First-principles data

formula	space group	system	theory	result
AgSO3	C2/m, no. 12	-	r²SCAN+D3(BJ)	lattice constant a 6.856 Å; lattice constant b 7.558 Å; lattice constant c 6.678 Å; density 4.061 g/cm³; mean distance to the nearest neighbour 1.637 Å; β of the conventional cell 117.3 °
CaAgAsO4	Cmcm, no. 63	-	r2SCAN meta-GGA	lattice constant a 5.834 Å; lattice constant b 9.412 Å; lattice constant c 7.068 Å
rhombohedral perovskite LaAlO3	-	substitutional silver on the aluminum site (Ag_Al), 1 in 8	r2SCAN meta-GGA	lattice constant a 5.443 Å; lattice constant c 13.21 Å; mean distance from the doped site to its 6 nearest neighbours 2.091 Å; change in volume per atom 3.597 %
Ti3SnN	Cmcm, no. 63	substitutional iron on the titanium site (Fe_Ti) (15-fold site), 1 in 18	DFT (PBEsol)	lattice constant a 3.082 Å; lattice constant b 11.42 Å; lattice constant c 8.235 Å; mean distance from the doped site to its 2 nearest neighbours 2.018 Å; change in volume per atom -0.795 %
delta-Pd2Al3	P-3m1, no. 164	substitutional tungsten on the aluminum site (W_Al) (6-fold site), 1 in 18	r2SCAN meta-GGA	lattice constant a 4.246 Å; lattice constant c 5.140 Å; mean distance from the doped site to its 6 nearest neighbours 2.614 Å; change in volume per atom 1.036 %
NaYCoWO6	P21	-	r2SCAN meta-GGA	lattice constant a 5.331 Å; lattice constant b 5.520 Å; lattice constant c 7.754 Å
Ti2Si3	P63/mmc	W substituting for Ti, 1 in 16	r2SCAN meta-GGA	lattice constant a 3.564 Å; lattice constant c 14.92 Å; mean distance from the doped site to its 7 nearest neighbours 2.575 Å; change in volume per atom -0.814 %
Zr3Pt5	P4/mmm, no. 123	substitutional hafnium on the zirconium site (Hf_Zr) (14-fold site), 1 in 12	r2SCAN meta-GGA	lattice constant a 3.496 Å; lattice constant c 11.63 Å; mean distance from the doped site to its 14 nearest neighbours 3.053 Å; change in volume per atom -0.157 %
Y2Rh3GaGe4	P-4m2, no. 115	-	r2SCAN meta-GGA	lattice constant a 4.154 Å; lattice constant c 10.33 Å
Ba2NH	P-3m1	As substituting for N, 1 in 9	r2SCAN meta-GGA	lattice constant a 3.984 Å; lattice constant c 7.006 Å; mean distance from the doped site to its 6 nearest neighbours 3.038 Å; change in volume per atom 4.707 %
TiSn3S4Te4	C2/m, no. 12	-	r2SCAN meta-GGA	lattice constant a 12.84 Å; lattice constant b 8.564 Å; lattice constant c 7.313 Å
CaTiGeO5	C2/c, no. 15	substitutional vanadium on the titanium site, 1 in 4	r2SCAN meta-GGA	lattice constant a 6.627 Å; lattice constant b 8.883 Å; lattice constant c 7.093 Å; mean distance from the doped site to its 6 nearest neighbours 1.948 Å; change in volume per atom -1.042 %
Y2PdAu3Ga4	P-4m2, no. 115	-	r2SCAN meta-GGA	lattice constant a 4.261 Å; lattice constant c 10.60 Å
ordered Sc0.375In0.375Ga0.25N	C2/m, no. 12	-	r2SCAN meta-GGA	lattice constant a 9.957 Å; lattice constant b 4.549 Å; lattice constant c 9.034 Å
ordered SnS1.5Te0.5	P1, no. 1	substitutional arsenic on the tellurium site (As_Te) (site 1 of 2), 1 in 4	r²SCAN+D3(BJ)	lattice constant a 3.679 Å; lattice constant b 6.538 Å; lattice constant c 13.11 Å; mean distance from the doped site to its 3 nearest neighbours 2.683 Å; change in volume per atom -1.591 %
MnNiGe	Cmcm, no. 63	-	DFT (PBEsol)	lattice constant a 4.008 Å; lattice constant b 6.940 Å; lattice constant c 5.162 Å; density 8.615 g/cm³; mean distance to the nearest neighbour 2.403 Å; mean distance from Ni to its 11 nearest neighbours 2.545 Å